First-principles data

* InO in I4/mmm: WC average volume per atom 18 A^3/atom